{"formula": "ScInN2", "sg": "P3m1", "xc": "PET-OMat-S+D3(BJ) (machine-learned potential)", "transverse acoustic velocity vT in polycrystalline form [km/s]": 4.152, "Debye characteristic temperature from elastic data [K]": 599.8}
{"formula": "MoTa", "sg": "Cmmm", "xc": "PBEsol", "transverse acoustic velocity vT in polycrystalline form [km/s]": 2.476, "Debye characteristic temperature from elastic data [K]": 326.2}